Calculated properties

When the (11-20) surface of SrIn2P2 (P63/mmc) (8.2 Å film) is calculated with DFT (PBE), the calculated band gap is 0.38 eV.
We ran HSEsol on Pd substituting for Li (site 2 of 2) in Li2TaNbO6 (R3) (1 in 8) and found that its calculated gap between filled and empty levels is 2.057 eV, its net spin moment of the cell is 1 μB and its largest spin moment on one atom is 0.815 μB.
We ran rVV10 on a sheet of InGaSe2 (Cm) (1 layer) (remark: doubtful) and found that its electron affinity is 4.00 eV.
We ran optB88-vdW on the (11-20) surface plane of TiZrHfN₃ (P3m1) (6.3 Å film) and found that its density of states within about 0.2 eV of the Fermi level is 0.512 states/eV per atom.
When the (010) surface plane of β-sodium aluminate (3.5 Å film) is calculated with HSE06@PBE, the calculated smallest direct gap is 4.191 eV.
When a neutral As monovacancy (site 2 of 2) in ordered GaP₀.₆As₀.₄ (Cm) (30-atom cell, from the pure elements) is calculated with MACE-MPA-0 (machine-learned potential), the formation energy is 2.46 eV.
We ran DFT (PBEsol) on a (110)-oriented film of ordered Ta₀.₅Nb₀.₅Tc (about 9 Å thick, with Ti for the outermost Ta) and found that its calculated band gap is 0.00 eV.
When a neutral Hf self-interstitial in ordered Hf₀.₅Ti₀.₅Se₂ (P-3m1) (24-atom cell) is calculated with PBE+D3(BJ), the density of states within about 0.4 eV of the Fermi level is 0.419 states/eV per atom.
We ran DFT (PBE) on BeMg₃O₄ (Cm) (remark: doubtful) and found that its hole mass (harmonic mean over directions) is 1.211 m_e.
We ran DFT (r2SCAN) on the (100) surface plane of t-zirconium dioxide (7.2 Å film) and found that its ionization potential is 6.15 eV.
When the (001) surface plane of face-centered cubic silver (6.1 Å film) is calculated with SCC-DFTB (tight binding), the density of states within about 0.2 eV of the Fermi level is 0.428 states/eV per atom.
We ran PBE+D3(BJ) on WMoVTaO₁₁ (R3m) and found that its mean electron effective mass is 0.82 electron masses.